Calculated properties

At the r2SCAN level, Nb on F-terminated diamond(110) shows an interface energy of -2.42 J/m2.
At the r2SCAN level, silicon(001) with an erbium monosilicide overlayer, with Sb segregation shows an interface energy of 0.95 J/m2.
According to r2SCAN, LaPb3 on 3C-SiC(001) has an interface energy of 1.69 J/m2.
At the r2SCAN level, Zr2Ga on AlN(0001) shows an interface energy of 1.53 J/m2.
According to r2SCAN, silicon(110) with an YIr2 overlayer has an interface energy of -0.15 J/m2.
At the r2SCAN level, Ti on AlP(110) shows an interface energy of -1.05 J/m2.
At the r2SCAN level, zinc oxide (10-10) with an iridium oxide overlayer shows an interface energy of 1.07 J/m2.
According to r2SCAN, cadmium telluride (110) with a TiPt8 overlayer has an interface energy of 0.66 J/m2.
At the r2SCAN level, aluminum phosphide (001) with an YIr overlayer shows an interface energy of -0.20 J/m2.
At the r2SCAN level, zinc telluride (001) with an yttrium antimonide overlayer shows an interface energy of -0.46 J/m2.
According to r2SCAN, 6H-SiC(0001) with a rhodium monotelluride overlayer has an interface energy of 0.95 J/m2.
At the r2SCAN level, cadmium sulfide (10-10) with a Mg2Cu overlayer shows an interface energy of -0.82 J/m2.
According to r2SCAN, ErPt2 on GaN(0001) has an interface energy of 0.92 J/m2.
According to r2SCAN, gallium antimonide (001) with a Hf2Cu overlayer has an interface energy of 0.23 J/m2.
According to r2SCAN, silicon(110) with a zirconium disilicide overlayer, with Er segregation has an interface energy of 0.49 J/m2.
At the r2SCAN level, silicon(001) with a PtCoO2 overlayer shows an interface energy of -5.20 J/m2.
According to r2SCAN, 6H-SiC(000-1) with a titanium aluminum carbide 312 overlayer has an interface energy of -1.76 J/m2.
According to r2SCAN, 3C-SiC(001) with a CaAg overlayer has an interface energy of 1.43 J/m2.
According to r2SCAN, indium arsenide (110) with an yttrium monosulfide overlayer has an interface energy of 0.36 J/m2.
According to r2SCAN, Cd2SeTe(001) with a PdCu overlayer has an interface energy of 0.45 J/m2.
At the r2SCAN level, SiGe(001) with a Hf5Sn3 overlayer shows an interface energy of 0.41 J/m2.
According to r2SCAN, silicon(111) with a scandium trialuminide overlayer has an interface energy of 0.94 J/m2.
According to r2SCAN, zinc sulfide (001) with a nickel antimonide overlayer has an interface energy of 1.13 J/m2.
According to r2SCAN, 4H-SiC(000-1) with a ScAu overlayer has an interface energy of 1.38 J/m2.
According to r2SCAN, cadmium telluride (001) with a Sc3CoC4 overlayer has an interface energy of -0.20 J/m2.
At the r2SCAN level, SiGe(110) with a Nb2Se overlayer shows an interface energy of 0.77 J/m2.
According to r2SCAN, germanium(110) with a ScIr2 overlayer has an interface energy of 0.22 J/m2.
According to r2SCAN, β-Ga2O3(001) with a TaPd3 overlayer has an interface energy of 1.45 J/m2.
At the r2SCAN level, K on InP(110) shows an interface energy of -0.09 J/m2.
According to r2SCAN, RhGa on O-terminated diamond(110) has an interface energy of 0.30 J/m2.
At the r2SCAN level, 3C-SiC(110) with a Ti2Pd overlayer shows an interface energy of 0.87 J/m2.
At the r2SCAN level, aluminum antimonide (110) with a trivanadium silicide overlayer shows an interface energy of 1.22 J/m2.